Relaxed structures from a DFT study of interstitial O at the C core of the basal 90° Shockley partial in SiC (P63mc)

They can include metastable forms and reference structures, such as a clean host or a free molecule. Learned potentials proposed many of the starting structures, and made any amorphous part.

The defect in the dipole's cell (C448OSi448, charge +2), relaxed in r2SCAN:
897
Lattice="19.5527 -20.1928 -1.5565 17.7566 20.1928 1.5522 0 0 12.3107" pbc="T T T"
C 17.575 -17.965 -0.017
Si 19.36 -17.339 -0.014
C 19.451 -15.448 -0.015
Si 15.936 -14.795 -0.013
Si 21.236 -14.819 -0.017
C 15.97 -12.905 -0.012
C 21.282 -12.92 -0.016
Si 14.206 -12.277 -0.012
Si 19.51 -12.286 -0.014
Si 24.85 -12.307 -0.022
C 14.207 -10.403 -0.011
C 19.522 -10.396 -0.012
C 24.866 -10.4 -0.016
Si 12.433 -9.796 -0.012
Si 17.744 -9.767 -0.011
Si 23.084 -9.754 -0.014
Si 28.433 -9.762 -0.017
C 12.418 -7.92 -0.015
C 17.724 -7.874 -0.009
C 23.078 -7.846 -0.01
C 28.443 -7.835 -0.01
Si 8.886 -7.347 -0.025
Si 14.18 -7.29 -0.009
Si 19.494 -7.241 -0.009
Si 24.86 -7.198 -0.009
Si 30.235 -7.207 -0.017
C 8.894 -5.481 -0.046
C 14.14 -5.41 -0.005
C 19.441 -5.352 -0.006
C 24.832 -5.287 -0.003
C 30.262 -5.291 -0.021
Si 10.659 -4.892 -0.017
Si 5.409 -4.809 -0.019
Si 15.887 -4.754 -0.005
Si 21.207 -4.706 -0.008
Si 32.081 -4.691 -0.012
Si 26.62 -4.619 0.031
C 10.668 -3.055 -0.015
C 5.497 -2.899 -0.016
C 15.786 -2.862 0.002
C 21.09 -2.811 -0.01
C 32.163 -2.785 -0.018
Si 14.009 -2.266 0.004
Si 3.771 -2.231 0
Si 19.274 -2.198 -0.004
Si 24.644 -2.115 0.012
Si 30.374 -2.109 -0.029
C 13.803 -0.377 0.028
C 3.994 -0.335 0.03
C 19.059 -0.313 -0.001
C 36.005 -0.304 -0.009
Si 12.031 0.207 0.046
C 26.565 -2.685 0.091
Si 27.169 0.538 0.371
Si 9.494 0.276 0.885
C 8.115 -2.935 1.423
Si 25.079 0.536 1.404
C 8.946 2.078 1.402
C 20.225 -17.979 1.528
Si 22.024 -17.355 1.53
C 22.114 -15.464 1.524
C 16.804 -15.433 1.524
Si 18.579 -14.806 1.523
Si 23.91 -14.844 1.516
C 13.325 -12.882 1.528
C 18.622 -12.912 1.524
C 23.951 -12.939 1.518
Si 16.855 -12.282 1.525
Si 22.175 -12.292 1.522
C 11.55 -10.409 1.529
C 16.862 -10.399 1.527
C 22.192 -10.394 1.525
C 27.54 -10.413 1.521
Si 9.775 -9.808 1.527
Si 15.087 -9.78 1.528
Si 20.409 -9.761 1.527
Si 25.761 -9.754 1.523
C 9.768 -7.936 1.518
C 15.068 -7.896 1.529
C 20.394 -7.862 1.53
C 25.764 -7.834 1.529
Si 11.54 -7.336 1.528
Si 16.831 -7.26 1.531
Si 22.17 -7.225 1.529
Si 27.55 -7.188 1.534
C 11.521 -5.471 1.53
C 6.274 -5.424 1.522
C 16.779 -5.373 1.534
C 22.122 -5.331 1.532
C 27.558 -5.27 1.546
Si 8.05 -4.86 1.476
Si 13.257 -4.796 1.532
Si 18.534 -4.727 1.533
Si 23.895 -4.676 1.533
Si 29.385 -4.657 1.532
C 2.892 -2.862 1.54
C 13.175 -2.9 1.541
C 18.418 -2.834 1.536
C 23.778 -2.782 1.536
C 29.455 -2.76 1.532
Si 6.363 -2.387 1.529
Si 11.409 -2.327 1.518
Si 16.621 -2.219 1.544
Si 21.943 -2.174 1.533
Si 33.114 -2.174 1.526
C 1.336 -0.315 1.546
C 21.694 -0.292 1.531
C 33.357 -0.282 1.499
Si 19.898 0.329 1.541
Si 35.154 0.337 1.521
Si 29.924 0.394 1.523
C 3.34 2.197 1.542
C 14.381 2.171 1.549
C 19.726 2.221 1.542
Si 5.153 2.81 1.529
Si 10.768 2.755 1.525
Si 16.159 2.821 1.545
Si 21.471 2.866 1.54
Si 31.854 2.893 1.542
C 10.678 4.647 1.528
C 5.242 4.698 1.53
C 16.066 4.71 1.542
C 21.396 4.752 1.545
C 31.919 4.78 1.542
Si 7.048 5.307 1.506
Si 12.472 5.311 1.538
Si 17.84 5.356 1.542
Si 28.425 5.458 1.548
C 7.076 7.223 1.526
C 12.44 7.219 1.539
C 17.797 7.251 1.543
C 23.119 7.287 1.549
C 28.425 7.324 1.544
Si 10.653 7.851 1.536
Si 16.013 7.869 1.543
Si 21.343 7.89 1.546
C 10.657 9.766 1.541
C 16.007 9.763 1.544
C 21.331 9.772 1.545
C 26.644 9.782 1.543
Si 14.23 10.4 1.543
Si 19.559 10.398 1.544
Si 24.869 10.387 1.543
C 14.252 12.306 1.546
C 19.576 12.292 1.545
C 24.87 12.263 1.54
Si 16.04 12.928 1.546
Si 21.349 12.902 1.543
C 16.097 14.824 1.549
C 21.395 14.792 1.545
Si 17.889 15.45 1.548
Si 16.25 17.994 1.55
Si 27.661 -2.094 1.607
C 6.615 -0.413 1.614
C 11.106 -0.439 1.56
C 16.394 -0.333 1.561
Si 3.126 0.313 1.552
Si 14.579 0.28 1.586
C 30.081 2.288 1.557
C 24.91 2.388 1.552
Si 26.661 2.992 1.602
C 26.664 4.849 1.574
Si 23.147 5.406 1.552
Si 26.651 7.916 1.55
C 18.005 17.348 1.553
C 28.155 -0.24 1.737
C 7.995 -0.34 1.75
C 8.892 -5.464 3.038
Si 8.902 -2.526 3.028
Si 24.685 -2.119 3.044
O 8.599 -0.718 3.017
C 30.818 -0.25 3.014
C 24.411 -0.236 3.001
Si 22.557 0.361 3.049
Si 7.917 2.716 2.982
C 7.951 4.624 3.025
C 17.57 -17.964 3.062
Si 19.356 -17.338 3.064
C 19.448 -15.447 3.063
Si 15.946 -14.782 3.065
Si 21.233 -14.818 3.061
C 15.977 -12.898 3.066
C 21.28 -12.919 3.061
Si 14.208 -12.28 3.068
Si 19.508 -12.286 3.064
Si 24.852 -12.309 3.055
C 14.209 -10.406 3.068
C 19.521 -10.396 3.066
C 24.868 -10.401 3.062
Si 12.436 -9.8 3.067
Si 17.743 -9.768 3.067
Si 23.085 -9.755 3.064
Si 28.433 -9.761 3.063
C 12.423 -7.929 3.064
C 17.723 -7.875 3.069
C 23.079 -7.846 3.067
C 28.443 -7.834 3.073
Si 8.889 -7.344 3.053
Si 14.181 -7.29 3.067
Si 19.493 -7.242 3.069
Si 24.861 -7.199 3.067
Si 30.235 -7.207 3.075
C 14.14 -5.409 3.069
C 19.439 -5.353 3.072
C 24.834 -5.29 3.069
C 30.264 -5.291 3.083
Si 10.658 -4.872 3.065
Si 5.413 -4.814 3.071
Si 15.884 -4.75 3.073
Si 21.204 -4.708 3.07
Si 32.087 -4.699 3.073
Si 26.624 -4.621 3.075
C 10.638 -2.976 3.078
C 5.508 -2.908 3.08
C 15.774 -2.855 3.079
C 21.084 -2.816 3.071
C 32.183 -2.804 3.077
C 26.573 -2.689 3.078
Si 13.988 -2.254 3.088
Si 3.771 -2.243 3.081
Si 19.27 -2.199 3.075
Si 30.411 -2.113 3.069
C 13.677 -0.373 3.134
C 3.969 -0.345 3.098
C 19.048 -0.315 3.073
C 35.996 -0.302 3.072
Si 0.49 0.324 3.088
Si 17.253 0.31 3.086
Si 32.559 0.36 3.05
C 6.052 2.132 3.054
C 11.655 2.107 3.086
C 17.071 2.203 3.081
C 22.354 2.248 3.081
C 32.707 2.255 3.074
C 27.525 2.378 3.148
Si 13.461 2.778 3.089
Si 18.828 2.844 3.079
Si 24.071 2.931 3.101
Si 34.479 2.871 3.073
Si 29.274 2.998 3.092
C 13.373 4.673 3.079
C 18.741 4.731 3.08
C 24.03 4.804 3.101
C 29.298 4.852 3.082
Si 9.757 5.275 3.066
Si 15.159 5.334 3.082
Si 20.502 5.375 3.083
Si 25.782 5.446 3.108
Si 31.068 5.435 3.081
C 9.756 7.198 3.074
C 15.12 7.235 3.081
C 20.463 7.266 3.083
C 25.769 7.315 3.093
Si 7.977 7.863 3.067
Si 13.333 7.858 3.081
Si 18.684 7.879 3.082
Si 23.994 7.906 3.087
Si 29.31 7.917 3.083
C 13.331 9.763 3.082
C 18.673 9.768 3.082
C 23.985 9.778 3.082
Si 11.553 10.417 3.08
Si 16.899 10.399 3.082
Si 22.214 10.395 3.083
C 11.569 12.339 3.084
C 16.921 12.298 3.084
C 22.225 12.285 3.082
Si 13.366 12.949 3.083
Si 18.7 12.919 3.084
Si 23.998 12.877 3.077
C 13.412 14.849 3.085
C 18.757 14.811 3.087
Si 20.536 15.431 3.085
Si 15.22 15.466 3.086
C 15.328 17.365 3.087
Si 18.902 17.981 3.092
Si 11.793 0.21 3.174
Si 5.726 0.273 3.173
Si 27.874 0.564 3.442
Si 8.344 0.22 4.545
Si 29.967 0.54 4.471
C 8.789 2.045 4.502
C 20.224 -17.977 4.601
Si 22.022 -17.352 4.604
C 22.114 -15.462 4.597
C 16.801 -15.435 4.603
Si 18.578 -14.807 4.603
Si 23.909 -14.842 4.592
C 13.322 -12.89 4.607
C 18.622 -12.912 4.603
C 23.951 -12.937 4.592
Si 16.855 -12.282 4.605
Si 22.174 -12.291 4.598
C 11.551 -10.41 4.606
C 16.861 -10.398 4.607
C 22.192 -10.394 4.602
C 27.539 -10.413 4.597
Si 9.776 -9.812 4.602
Si 15.087 -9.778 4.607
Si 20.41 -9.76 4.604
Si 25.761 -9.752 4.601
C 9.77 -7.943 4.591
C 15.066 -7.893 4.607
C 20.396 -7.86 4.607
C 25.762 -7.831 4.607
Si 11.54 -7.339 4.599
Si 16.83 -7.259 4.608
Si 22.173 -7.222 4.607
Si 27.545 -7.179 4.612
C 6.26 -5.455 4.604
C 11.524 -5.473 4.599
C 16.777 -5.373 4.611
C 22.129 -5.325 4.608
C 27.536 -5.246 4.625
Si 8.026 -4.896 4.591
Si 13.266 -4.808 4.613
Si 18.533 -4.727 4.611
Si 23.907 -4.668 4.606
Si 29.339 -4.606 4.609
C 8.065 -3.022 4.558
C 2.893 -2.861 4.62
C 13.2 -2.923 4.625
C 18.415 -2.834 4.613
C 23.812 -2.766 4.599
C 29.338 -2.632 4.605
Si 6.379 -2.304 4.63
Si 16.62 -2.219 4.617
Si 21.955 -2.172 4.603
Si 33.125 -2.175 4.607
C 1.355 -0.316 4.633
C 16.402 -0.333 4.62
C 21.695 -0.292 4.579
C 33.358 -0.283 4.605
Si 14.593 0.283 4.636
Si 19.897 0.328 4.601
Si 35.151 0.338 4.614
Si 25.119 0.387 4.6
C 3.359 2.191 4.627
C 14.397 2.175 4.621
C 19.721 2.221 4.616
C 24.957 2.286 4.633
C 30.139 2.391 4.62
Si 10.701 2.683 4.606
Si 5.181 2.795 4.629
Si 16.166 2.824 4.62
Si 21.464 2.866 4.617
Si 31.888 2.936 4.616
C 10.651 4.608 4.61
C 5.251 4.688 4.609
C 16.071 4.712 4.619
C 21.393 4.753 4.621
C 26.661 4.835 4.649
C 31.939 4.809 4.617
Si 7.057 5.296 4.587
Si 12.456 5.294 4.616
Si 17.842 5.357 4.62
Si 23.141 5.418 4.628
Si 28.425 5.447 4.631
C 7.079 7.216 4.601
C 12.434 7.21 4.617
C 17.799 7.252 4.62
C 23.115 7.295 4.625
C 28.425 7.317 4.624
Si 10.653 7.853 4.613
Si 16.015 7.87 4.62
Si 21.34 7.892 4.622
Si 26.652 7.914 4.628
C 10.657 9.768 4.617
C 16.008 9.765 4.62
C 21.329 9.773 4.62
C 26.645 9.779 4.619
Si 14.23 10.403 4.62
Si 19.558 10.398 4.621
Si 24.871 10.386 4.62
C 14.252 12.309 4.622
C 19.575 12.292 4.622
C 24.872 12.266 4.616
Si 16.04 12.929 4.623
Si 21.349 12.901 4.622
C 16.097 14.825 4.624
C 21.396 14.792 4.623
Si 17.889 15.451 4.626
C 18.004 17.35 4.63
Si 16.247 17.994 4.628
Si 11.445 -2.379 4.659
Si 27.38 -2.065 4.673
C 6.594 -0.391 4.684
Si 3.16 0.305 4.662
Si 26.668 2.973 4.676
C 26.894 -0.233 4.799
C 11.017 -0.549 4.855
C 9.5 -0.586 5.627
Si 8.993 -2.412 6.039
C 17.573 -17.965 6.137
Si 19.359 -17.338 6.139
C 19.45 -15.447 6.14
Si 15.936 -14.796 6.142
Si 21.234 -14.817 6.138
C 15.97 -12.906 6.143
C 21.282 -12.919 6.138
Si 14.206 -12.278 6.144
Si 19.509 -12.286 6.141
Si 24.85 -12.304 6.131
C 14.207 -10.404 6.145
C 19.522 -10.395 6.143
C 24.866 -10.398 6.139
Si 12.433 -9.798 6.146
Si 17.744 -9.766 6.144
Si 23.084 -9.753 6.141
Si 28.433 -9.761 6.138
C 12.418 -7.923 6.145
C 17.724 -7.874 6.146
C 23.078 -7.845 6.145
C 28.443 -7.834 6.146
Si 8.889 -7.366 6.132
Si 14.18 -7.29 6.148
Si 19.494 -7.241 6.146
Si 24.86 -7.197 6.146
Si 30.235 -7.207 6.138
C 8.899 -5.512 6.114
C 19.441 -5.351 6.148
C 30.262 -5.291 6.134
Si 5.405 -4.816 6.144
Si 21.207 -4.706 6.146
Si 32.081 -4.691 6.143
C 5.49 -2.923 6.141
C 21.09 -2.811 6.144
C 32.163 -2.785 6.137
Si 19.273 -2.198 6.149
Si 30.373 -2.109 6.126
C 24.234 -0.261 6.104
C 36.007 -0.304 6.145
C 30.64 -0.217 6.078
Si 22.492 0.351 6.129
Si 32.491 0.371 6.122
C 11.692 2.114 6.143
Si 7.941 2.73 6.108
C 7.956 4.639 6.121
Si 9.761 5.284 6.144
Si 7.977 7.865 6.144
C 14.14 -5.411 6.154
C 24.832 -5.287 6.152
Si 10.66 -4.906 6.152
Si 15.887 -4.753 6.153
Si 26.621 -4.619 6.186
C 10.668 -3.072 6.166
C 15.785 -2.86 6.16
C 26.565 -2.685 6.247
Si 14.009 -2.259 6.167
Si 3.782 -2.238 6.166
Si 24.644 -2.115 6.167
C 13.791 -0.371 6.184
C 4.045 -0.344 6.217
C 19.058 -0.313 6.15
Si 12.005 0.224 6.233
Si 0.488 0.325 6.161
Si 17.248 0.31 6.162
C 6.089 2.142 6.178
C 17.069 2.203 6.161
C 22.345 2.247 6.152
C 32.695 2.256 6.153
C 27.513 2.355 6.227
Si 13.475 2.794 6.154
Si 18.829 2.842 6.158
Si 24.065 2.935 6.155
Si 29.266 2.947 6.175
Si 34.474 2.868 6.154
C 13.382 4.684 6.155
C 18.741 4.73 6.159
C 24.027 4.806 6.159
C 29.292 4.82 6.168
Si 15.164 5.339 6.156
Si 20.502 5.374 6.161
Si 25.782 5.443 6.181
Si 31.061 5.424 6.159
C 9.758 7.205 6.15
C 15.124 7.238 6.158
C 20.464 7.265 6.161
C 25.769 7.313 6.169
Si 13.336 7.859 6.155
Si 18.684 7.879 6.16
Si 23.994 7.904 6.164
Si 29.311 7.917 6.161
C 13.334 9.762 6.157
C 18.673 9.767 6.16
C 23.985 9.775 6.159
Si 11.556 10.413 6.157
Si 16.899 10.399 6.16
Si 22.211 10.39 6.16
C 11.575 12.329 6.162
C 16.92 12.298 6.161
C 22.219 12.275 6.16
Si 13.369 12.947 6.163
Si 18.699 12.918 6.162
Si 23.991 12.861 6.158
C 13.418 14.846 6.166
C 18.756 14.811 6.163
Si 20.536 15.431 6.166
Si 15.223 15.465 6.165
C 15.334 17.363 6.167
Si 18.906 17.98 6.172
Si 5.899 0.252 6.285
Si 27.169 0.538 6.526
Si 9.44 0.207 7.411
C 8.069 -3.039 7.548
Si 8.031 -4.89 7.632
Si 25.078 0.536 7.559
C 8.972 2.095 7.571
C 20.221 -17.978 7.68
Si 22.021 -17.352 7.678
C 22.113 -15.461 7.676
C 16.804 -15.433 7.68
Si 18.579 -14.806 7.678
Si 23.908 -14.839 7.668
C 13.326 -12.883 7.683
C 18.623 -12.912 7.679
C 23.951 -12.935 7.672
Si 16.856 -12.282 7.681
Si 22.174 -12.29 7.677
C 11.551 -10.412 7.685
C 16.862 -10.399 7.682
C 22.191 -10.393 7.68
C 27.54 -10.411 7.676
Si 9.776 -9.812 7.685
Si 15.088 -9.781 7.684
Si 20.409 -9.76 7.682
Si 25.76 -9.753 7.678
C 9.769 -7.944 7.677
C 15.069 -7.897 7.684
C 20.394 -7.862 7.685
C 25.763 -7.833 7.684
Si 11.538 -7.336 7.69
Si 16.831 -7.26 7.686
Si 22.17 -7.225 7.684
Si 27.55 -7.188 7.689
C 6.257 -5.455 7.678
C 11.519 -5.472 7.696
C 16.781 -5.374 7.689
C 22.122 -5.331 7.686
C 27.558 -5.27 7.702
Si 13.256 -4.796 7.692
Si 18.536 -4.728 7.688
Si 23.895 -4.676 7.689
Si 29.385 -4.657 7.687
C 2.887 -2.869 7.694
C 13.182 -2.902 7.704
C 18.422 -2.834 7.69
C 23.778 -2.781 7.691
C 29.455 -2.76 7.688
Si 6.37 -2.362 7.687
Si 11.419 -2.319 7.698
Si 16.627 -2.219 7.697
Si 21.943 -2.174 7.688
Si 33.114 -2.175 7.68
C 1.337 -0.316 7.699
C 16.403 -0.333 7.711
C 21.694 -0.292 7.685
C 33.356 -0.282 7.652
Si 3.134 0.308 7.714
Si 14.592 0.284 7.734
Si 19.897 0.328 7.694
Si 35.152 0.337 7.674
Si 29.923 0.394 7.679
C 3.343 2.197 7.697
C 14.386 2.176 7.704
C 19.725 2.221 7.697
C 30.081 2.288 7.713
C 24.909 2.388 7.707
Si 5.164 2.808 7.692
Si 10.761 2.763 7.672
Si 16.161 2.823 7.7
Si 21.47 2.866 7.695
Si 31.854 2.893 7.697
C 5.242 4.701 7.683
C 10.689 4.659 7.685
C 16.069 4.712 7.697
C 21.396 4.752 7.7
C 26.664 4.848 7.729
C 31.919 4.779 7.697
Si 7.048 5.316 7.66
Si 12.474 5.318 7.694
Si 17.841 5.356 7.697
Si 23.147 5.405 7.707
Si 28.425 5.457 7.704
C 7.076 7.229 7.678
C 12.444 7.224 7.695
C 17.799 7.252 7.698
C 23.119 7.286 7.704
C 28.426 7.323 7.699
Si 10.656 7.855 7.691
Si 16.014 7.87 7.698
Si 21.342 7.888 7.7
Si 26.651 7.915 7.705
C 10.658 9.769 7.695
C 16.008 9.764 7.699
C 21.33 9.768 7.699
C 26.645 9.779 7.698
Si 14.23 10.401 7.698
Si 19.558 10.396 7.699
Si 24.868 10.381 7.699
C 14.252 12.307 7.701
C 19.573 12.289 7.7
C 24.868 12.254 7.695
Si 16.04 12.928 7.701
Si 21.346 12.897 7.7
C 16.097 14.823 7.703
C 21.39 14.784 7.7
Si 17.889 15.449 7.704
C 18.004 17.346 7.707
Si 16.251 17.994 7.705
Si 27.661 -2.093 7.762
C 11.183 -0.426 7.763
Si 26.661 2.991 7.757
C 6.741 -0.523 7.894
C 28.154 -0.24 7.892
C 8.26 -0.529 8.613
Si 8.815 -2.359 9.077
Si 7.93 2.738 9.118
C 17.57 -17.965 9.217
Si 19.356 -17.338 9.218
C 19.449 -15.447 9.218
Si 15.947 -14.782 9.22
Si 21.233 -14.817 9.215
C 15.977 -12.898 9.221
C 21.281 -12.919 9.216
Si 14.209 -12.28 9.224
Si 19.508 -12.286 9.219
Si 24.851 -12.307 9.21
C 14.209 -10.406 9.224
C 19.521 -10.396 9.221
C 24.867 -10.399 9.217
Si 12.436 -9.8 9.223
Si 17.744 -9.768 9.222
Si 23.084 -9.754 9.219
Si 28.433 -9.761 9.219
C 12.424 -7.93 9.222
C 17.724 -7.876 9.225
C 23.078 -7.845 9.223
C 28.443 -7.834 9.229
Si 8.886 -7.345 9.21
Si 14.182 -7.292 9.222
Si 19.493 -7.242 9.224
Si 24.86 -7.199 9.223
Si 30.235 -7.207 9.23
C 8.883 -5.48 9.191
C 14.144 -5.413 9.223
C 19.44 -5.353 9.227
C 24.834 -5.29 9.224
C 30.264 -5.291 9.239
Si 5.405 -4.819 9.224
Si 10.627 -4.841 9.212
Si 15.887 -4.752 9.228
Si 21.205 -4.708 9.226
Si 32.087 -4.699 9.229
Si 26.624 -4.621 9.231
C 5.494 -2.936 9.232
C 10.579 -2.943 9.218
C 15.786 -2.857 9.234
C 21.085 -2.816 9.226
C 32.183 -2.804 9.232
C 26.573 -2.689 9.234
Si 14.006 -2.253 9.241
Si 3.777 -2.246 9.231
Si 19.273 -2.2 9.23
Si 24.685 -2.119 9.2
Si 30.411 -2.113 9.224
C 19.051 -0.316 9.228
C 30.818 -0.25 9.169
C 35.991 -0.302 9.224
C 24.41 -0.236 9.156
Si 0.483 0.324 9.236
Si 17.257 0.311 9.24
Si 22.556 0.361 9.204
Si 32.559 0.36 9.205
C 6.058 2.136 9.209
C 11.67 2.117 9.239
C 17.071 2.203 9.237
C 22.354 2.248 9.237
C 32.707 2.254 9.23
Si 13.464 2.786 9.243
Si 18.829 2.844 9.234
Si 34.479 2.871 9.228
Si 29.275 2.998 9.248
C 7.949 4.648 9.175
C 13.379 4.68 9.235
C 18.741 4.731 9.236
C 29.299 4.851 9.238
Si 9.758 5.284 9.216
Si 15.162 5.337 9.237
Si 20.502 5.375 9.238
Si 31.068 5.435 9.236
C 9.757 7.206 9.228
C 15.123 7.238 9.237
C 20.463 7.265 9.239
C 25.77 7.314 9.248
Si 7.977 7.866 9.222
Si 13.335 7.861 9.236
Si 18.684 7.879 9.237
Si 23.994 7.904 9.243
Si 29.311 7.915 9.239
C 13.332 9.765 9.238
C 18.673 9.766 9.238
C 23.984 9.774 9.238
Si 11.553 10.418 9.236
Si 16.899 10.398 9.238
Si 22.211 10.39 9.238
C 11.569 12.34 9.24
C 16.919 12.297 9.24
C 22.218 12.273 9.237
Si 13.366 12.949 9.239
Si 18.698 12.917 9.24
Si 23.99 12.864 9.234
C 13.412 14.849 9.24
C 18.754 14.808 9.242
Si 20.534 15.426 9.241
Si 15.22 15.466 9.241
C 15.327 17.364 9.241
Si 18.904 17.98 9.247
C 13.731 -0.369 9.291
C 3.963 -0.346 9.253
Si 5.751 0.248 9.275
Si 11.879 0.219 9.33
C 27.525 2.377 9.303
Si 24.071 2.931 9.257
C 24.03 4.804 9.257
Si 25.782 5.445 9.263
Si 27.874 0.564 9.598
Si 8.328 0.231 10.385
Si 29.968 0.54 10.627
C 8.78 2.089 10.646
Si 23.909 -14.841 10.745
C 23.951 -12.937 10.749
C 11.517 -5.46 10.743
Si 8.024 -4.865 10.722
C 8.058 -2.996 10.672
C 21.695 -0.292 10.735
Si 10.686 2.69 10.743
Si 7.054 5.303 10.735
C 20.223 -17.978 10.756
Si 22.02 -17.351 10.754
C 22.113 -15.461 10.752
C 16.802 -15.435 10.759
Si 18.579 -14.808 10.758
C 13.322 -12.889 10.762
C 18.622 -12.913 10.759
Si 16.856 -12.282 10.761
Si 22.175 -12.291 10.754
C 11.55 -10.41 10.762
C 16.862 -10.399 10.762
C 22.192 -10.394 10.758
C 27.539 -10.414 10.754
Si 9.775 -9.808 10.76
Si 15.088 -9.779 10.762
Si 20.41 -9.76 10.76
Si 25.76 -9.753 10.757
C 9.768 -7.938 10.751
C 15.068 -7.894 10.763
C 20.396 -7.86 10.763
C 25.762 -7.832 10.762
Si 11.536 -7.329 10.75
Si 16.831 -7.26 10.764
Si 22.173 -7.222 10.762
Si 27.545 -7.179 10.768
C 6.261 -5.451 10.759
C 16.779 -5.374 10.766
C 22.129 -5.326 10.764
C 27.536 -5.246 10.78
Si 13.265 -4.809 10.761
Si 18.535 -4.728 10.766
Si 23.907 -4.669 10.762
Si 29.339 -4.606 10.764
C 2.889 -2.864 10.773
C 13.205 -2.929 10.767
C 18.42 -2.835 10.769
C 23.812 -2.766 10.754
C 29.338 -2.632 10.76
Si 11.452 -2.379 10.767
Si 6.377 -2.291 10.755
Si 16.626 -2.221 10.774
Si 21.955 -2.172 10.759
Si 33.124 -2.176 10.763
Si 27.38 -2.065 10.829
C 6.591 -0.395 10.82
C 1.337 -0.316 10.781
C 16.417 -0.334 10.781
C 33.357 -0.283 10.76
Si 3.132 0.308 10.79
Si 14.618 0.285 10.793
Si 19.897 0.328 10.758
Si 35.151 0.337 10.768
Si 25.119 0.387 10.755
C 3.349 2.195 10.774
C 14.399 2.176 10.779
C 19.72 2.221 10.772
C 24.957 2.286 10.788
C 30.139 2.39 10.776
Si 5.173 2.804 10.756
Si 16.168 2.825 10.777
Si 21.464 2.866 10.773
Si 31.888 2.936 10.771
Si 26.667 2.973 10.831
C 10.652 4.615 10.762
C 5.247 4.696 10.76
C 16.072 4.713 10.775
C 21.393 4.753 10.777
C 26.661 4.835 10.805
C 31.939 4.808 10.773
Si 12.455 5.296 10.769
Si 17.843 5.357 10.776
Si 23.141 5.418 10.783
Si 28.425 5.447 10.787
C 7.078 7.222 10.757
C 12.435 7.212 10.772
C 17.8 7.252 10.777
C 23.115 7.294 10.782
C 28.425 7.316 10.78
Si 10.653 7.854 10.768
Si 16.015 7.87 10.775
Si 21.34 7.891 10.779
Si 26.652 7.914 10.785
C 10.657 9.769 10.773
C 16.007 9.764 10.777
C 21.328 9.771 10.778
C 26.645 9.778 10.777
Si 14.23 10.403 10.776
Si 19.557 10.396 10.777
Si 24.87 10.384 10.776
C 14.252 12.309 10.778
C 19.572 12.288 10.778
C 24.869 12.26 10.773
Si 16.04 12.929 10.778
Si 21.345 12.897 10.777
C 16.096 14.824 10.78
C 21.389 14.782 10.778
Si 17.888 15.45 10.78
C 18.002 17.349 10.784
Si 16.246 17.994 10.782
C 11.093 -0.543 10.934
C 26.893 -0.233 10.954
C 9.573 -0.54 11.498
Si 9.013 -2.363 12.107
C 30.64 -0.217 12.234
Si 7.914 2.733 12.218
C 24.234 -0.261 12.259
Si 0.484 0.325 12.315
Si 5.795 0.282 12.317
Si 17.25 0.31 12.324
Si 22.492 0.351 12.285
Si 32.492 0.37 12.278
C 11.675 2.101 12.297
C 6.061 2.152 12.314
C 17.069 2.202 12.318
C 22.345 2.247 12.307
C 32.696 2.256 12.309
Si 13.471 2.79 12.308
Si 18.829 2.841 12.314
Si 24.065 2.935 12.31
Si 29.266 2.947 12.33
Si 34.475 2.868 12.31
C 7.949 4.639 12.277
C 13.377 4.679 12.31
C 18.741 4.73 12.315
C 24.027 4.805 12.315
C 29.292 4.82 12.324
Si 9.755 5.281 12.294
Si 15.162 5.336 12.311
Si 20.502 5.374 12.317
Si 25.782 5.443 12.337
Si 31.061 5.424 12.314
C 9.756 7.203 12.305
C 15.122 7.236 12.313
C 20.463 7.265 12.318
C 25.769 7.313 12.325
Si 7.976 7.863 12.3
Si 13.334 7.858 12.31
Si 18.684 7.879 12.316
Si 23.994 7.905 12.321
Si 29.31 7.918 12.316
C 13.333 9.761 12.313
C 18.673 9.767 12.317
C 23.985 9.776 12.316
Si 11.555 10.412 12.313
Si 16.899 10.398 12.316
Si 22.212 10.392 12.316
C 11.575 12.328 12.318
C 16.92 12.298 12.318
C 22.22 12.276 12.315
Si 13.369 12.947 12.319
Si 18.699 12.918 12.317
Si 23.992 12.867 12.312
C 13.418 14.846 12.322
C 18.754 14.81 12.319
Si 20.535 15.43 12.317
Si 15.223 15.465 12.32
C 15.334 17.363 12.322
Si 18.902 17.98 12.324
C 27.513 2.355 12.382
